DFT results

According to transition-state theory on rev-vdW-DF2//r2SCAN+rVV10 (no better than guessing on published processes), the initial uptake of Mo(CO)6 after the inhibitor benzenethiol (100 Pa; a full layer wherever it stays) on bare Mo(110) versus amorphous Si$_3$N$_4$ with 4.3 NH$_2$ and 4.3 NH per nm² (partial pressure of the precursor: 10 Pa) (remark: this method missed its lab check on sticking probabilities; first steps on ideal surfaces, not a film's selectivity; one patch of a glass that a learned potential made; the slab has a lower form; this approach missed its lab check on selectivity; uptake on Mo(110) may be too high) has a log10 uptake rate on Mo(110) minus log10 uptake rate on Si$_3$N$_4$ at 150 °C of 4.1, a log10 uptake rate on Mo(110) minus log10 uptake rate on Si$_3$N$_4$ at 250 °C of 2.7 and a log10 uptake rate on Mo(110) minus log10 uptake rate on Si$_3$N$_4$ at 350 °C of 1.7.